TlCeCu<sub>2</sub>F<sub>8</sub> (space group I422, no. 97)
functional: r2SCAN+U
Tl 6s orbital occupancy per atom: 1.9
occupied Tl 6s band center relative to the valence band maximum: -3.43 eV
Tl 6p orbital occupancy per atom: 0.4
occupied Tl 6p band center relative to the valence band maximum: -5.42 eV
Ce 5d orbital occupancy per atom: 1.0
occupied Ce 5d band center relative to the valence band maximum: -6.02 eV

CsCuPdF<sub>5</sub> (space group Imma, no. 74)
functional: r2SCAN+U
net magnetization: 0.00 μ_B/atom

AgMnSnSe4 (space group Imma), 119Sn Mössbauer spectrum
functional: r²SCAN
Sn Mössbauer isomer shift with respect to CaSnO<sub>3</sub> or SnO<sub>2</sub>: 1.56 mm/s
electric quadrupole splitting at the tin nucleus: 0.38 mm/s
electric field gradient V<sub>zz</sub> at Sn: -4.42 ×10²¹ V/m²
asymmetry parameter of the electric field gradient at Sn: 0.43

ZrI<sub>5</sub> (space group P-1, no. 2)
functional: r2SCAN+rVV10
atomic volume: 43.0 Å3/atom

NiNbO<sub>4</sub> (space group P2/c, no. 13)
functional: r2SCAN+U
conduction-band density-of-states effective mass: 1.7 m₀
conduction-band effective DOS at 300 K: 5.3e+19 cm⁻³
energy difference from the first conduction band to the next with the same spin: 0.38 eV
energy of the opposite-spin conduction band minimum above the CBM: 1.80 eV
hole mass: 2.5 m₀
hole density-of-states effective mass: 2.5 m₀

Fr<sub>5</sub>Rb<sub>3</sub>F<sub>8</sub> (space group R-3m, no. 166)
functional: r²SCAN
computed E<sub>gap</sub>: 5.32 eV

La6MgGa (space group I4/mmm)
functional: r²SCAN
bulk elastic modulus: 31 GPa

C<sub>8</sub>H<sub>20</sub>N<sub>2</sub>O<sub>2</sub>S (space group C2/c, no. 15)
functional: r2SCAN+rVV10
average C Bader charge: 0.09 e
average H Bader charge: 0.06 e
average O Bader charge: -1.42 e
average N Bader charge: -1.40 e
average S Bader charge: 3.71 e

Ta<sub>2</sub>Ru<sub>5</sub>SnB<sub>2</sub> (space group P4/mbm, no. 127), 99Ru nuclear gamma resonance (NGR) spectrum
functional: r²SCAN
average isomer shift relative to Ru metal: -0.28 mm/s

CsLi<sub>2</sub>(NH<sub>2</sub>)<sub>3</sub> (space group Cmcm, no. 63)
functional: r2SCAN+rVV10
Cs 5p orbital occupancy per atom: 5.9
occupied Cs 5p band center relative to the valence band maximum: -8.41 eV
N 2p orbital occupancy per atom: 4.5
occupied N 2p band center relative to the valence band maximum: -3.00 eV
H 1s orbital occupancy per atom: 0.4
occupied H 1s band center relative to the valence band maximum: -6.09 eV

BaZnAs<sub>2</sub> (space group I4/mmm, no. 139)
functional: r2SCAN+rVV10
L* value: 55
a* coordinate in CIELAB color space: 1
CIELAB b*: -11
colour coordinate C* (CIELAB): 11

Cs<sub>2</sub>HfSe<sub>3</sub> (space group Cmcm, no. 63)
functional: r2SCAN+rVV10
average Cs Bader charge: 0.80 e
average Hf Bader charge: 2.02 e
average Se Bader charge: -1.21 e

K<sub>2</sub>GeTeS<sub>2</sub> (space group C2/m, no. 12)
functional: r2SCAN+rVV10
occupied Te 5s band center relative to the valence band maximum: -9.88 eV
Te 5p orbital occupancy per atom: 4.7
occupied Te 5p band center relative to the valence band maximum: -1.11 eV
S 3p orbital occupancy per atom: 4.8
occupied S 3p band center relative to the valence band maximum: -2.33 eV

K5Hg3F12 (space group P-62m)
functional: r²SCAN
fractional change in magnetic moment per fractional change in volume: 0.07
bulk modulus under hydrostatic loading: 34.9 GPa

ZrTi<sub>2</sub>Te<sub>6</sub> (space group P-31m, no. 162)
functional: r2SCAN+rVV10
G-modulus: 19.8 GPa
Young's modulus E: 48.8 GPa
Poisson ratio: 0.23
mass density: 6.16 g/cm3
bulk modulus under hydrostatic loading: 27.9 GPa
universal anisotropy index A^U: 1.1

RuAu2Zn5 (space group I4/mmm)
functional: r²SCAN
shortest Ru–Zn bond length: 2.64 Å
shortest Zn–Zn distance: 2.64 Å
shortest Au–Zn bond length: 2.66 Å

Zr<sub>8</sub>Fe<sub>2</sub>Pd (space group C2/m, no. 12)
functional: r²SCAN
density of electronic states at ε<sub>F</sub>: 0.81 per eV per atom

Ca2Pd4GeP3 (space group P-4m2)
functional: r²SCAN
λ at the reflectance dip: 410 nm
reflectivity at the dip wavelength: 23 %

ordered Hf<sub>0.5</sub>Zr<sub>1.5</sub>Zn (space group P4/mmm, no. 123)
functional: r²SCAN
average Hf Bader charge: 0.04 e
average Zr Bader charge: 0.73 e
average Zn Bader charge: -1.11 e

RbPuCl<sub>6</sub> (space group P-31c, no. 163)
functional: r2SCAN+rVV10
absolute value of the spin moment μ<sub>S</sub> at the Pu site (SOC included): 2.94 Bohr magnetons

Cs2UF8 (space group Imm2, #44)
functional: r²SCAN
shortest U–F bond length: 2.10 Å
shortest Cs–F bond length: 2.89 Å

Pt4GaSb (space group P4/mmm), 121Sb Mössbauer spectrum
functional: r²SCAN
chemical isomer shift of antimony with respect to InSb: 2.31 mm/s
quadrupolar coupling constant at the Sb nucleus: 2.65 mm/s
electric field gradient V<sub>zz</sub> at Sb: -6.04 ×10²¹ V/m²
asymmetry parameter of the electric field gradient at Sb: 0.00

CePdIn (space group P-62m, no. 189)
functional: r²SCAN
bulk modulus under hydrostatic loading: 77.9 GPa

C2H8CdN4O8Re2S2 (space group P-1)
functional: r2SCAN+rVV10
conduction-band density-of-states effective mass: 9.2 m₀
conduction-band effective DOS at 300 K: 6.9e+20 cm⁻³
spacing of the two lowest CBs: 0.04 eV
hole mass: 6.0 m₀
hole density-of-states effective mass: 8.0 m₀
effective density of states in the valence band at 300 K: 5.7e+20 cm⁻³